When cubic ErNiSb (110) on top of rhombohedral BiAlO$_3$ (11$\bar{2}$0) is calculated with r2SCAN+rVV10 with HSE06 band edges (remark: 4f levels left out), the valence offset (film less substrate) is 2.77 eV.

When tetragonal cadmium silicon arsenide (110) on top of tetragonal silver gallium selenide (110) is calculated with r2SCAN+rVV10 (remark: not checked against measurements), the valence offset (film less substrate) is 0.29 eV and the conduction offset (film less substrate) is 0.59 eV.

We ran r2SCAN+rVV10 with HSE06 band edges on orthorhombic aluminum tetraoxycarbide (110) on top of orthorhombic SrCaSi (100) and found that its valence offset (film less substrate) is -3.10 eV and its conduction offset (film less substrate) is 1.26 eV.

We ran r2SCAN+rVV10 with dielectric-dependent hybrid r2SCAN band edges on cubic aluminum antimonide (110) on top of tetragonal CdZnTe$_2$ (100) [zincblende (110)], fit 2 (remark: not checked against measurements) and found that its valence offset (film less substrate) is 0.40 eV and its conduction offset (film less substrate) is 0.27 eV.

When tetragonal tristrontium silicate (110) on top of tetragonal magnesium antimonate (101) is calculated with r2SCAN+rVV10 with HSE06 band edges, the valence offset (film less substrate) is 2.34 eV and the conduction offset (film less substrate) is 4.68 eV.

We ran r2SCAN+rVV10 with HSE06 band edges on Pnma BaCu2S2(001) on P4/nmm LaCuOS(101) and found that its valence offset (film less substrate) is 0.17 eV and its conduction offset (film less substrate) is -0.65 eV.

When cubic cadmium selenide (110) on top of cubic ZrCoBi (110) is calculated with r2SCAN+rVV10 with HSE06 band edges, the valence offset (film less substrate) is -1.19 eV and the conduction offset (film less substrate) is -1.10 eV.

When tetragonal silver gallium sulfide (103) on top of tetragonal silver gallium selenide (103) is calculated with r2SCAN+rVV10 with dielectric-dependent hybrid r2SCAN band edges (remark: not checked against measurements), the valence offset (film less substrate) is -0.51 eV and the conduction offset (film less substrate) is 0.53 eV.

We ran r2SCAN+rVV10 with HSE06 band edges on hexagonal tungsten diselenide (0001) on top of orthorhombic sodium pentasulfide (110) and found that its valence offset (film less substrate) is 0.20 eV and its conduction offset (film less substrate) is -1.16 eV.

We ran r2SCAN+rVV10 with HSE06 band edges on hexagonal cadmium sulfide (11$\bar{2}$0) on top of tetragonal platinum(II) sulfide (101) and found that its valence offset (film less substrate) is -0.62 eV and its conduction offset (film less substrate) is 0.00 eV.

We ran r2SCAN+rVV10 with HSE06 band edges on rhombohedral LaCuO$_2$ (01$\bar{1}$2) on top of orthorhombic cobalt sulfarsenide (010) and found that its valence offset (film less substrate) is -0.40 eV and its conduction offset (film less substrate) is 1.63 eV.

When Pn-3m SiC2N4(100) on P213 RuSi(100) is calculated with r2SCAN+rVV10 with HSE06 band edges, the valence offset (film less substrate) is -1.50 eV and the conduction offset (film less substrate) is 3.37 eV.

We ran r2SCAN+rVV10 on tetragonal CuBSe$_2$ (103) on top of tetragonal copper gallium sulfide (103) (remark: not checked against measurements) and found that its valence offset (film less substrate) is 0.35 eV and its conduction offset (film less substrate) is 0.72 eV.

We ran r2SCAN+rVV10 with HSE06 band edges on cubic lithium bromide (110) on top of monoclinic zinc metasilicate (110) and found that its valence offset (film less substrate) is 1.32 eV and its conduction offset (film less substrate) is 1.90 eV.

When cubic germanium telluride (111) on top of monoclinic SrGa$_4$O$_7$ (110) is calculated with r2SCAN+rVV10 with HSE06 band edges, the valence offset (film less substrate) is 3.94 eV and the conduction offset (film less substrate) is -0.16 eV.

When rhombohedral Ba$_3$Nb$_2$O$_8$ (01$\bar{1}$5) on top of trigonal SrMg$_2$Bi$_2$ (10$\bar{1}$1) is calculated with r2SCAN+rVV10 with HSE06 band edges, the valence offset (film less substrate) is -4.71 eV and the conduction offset (film less substrate) is 0.91 eV.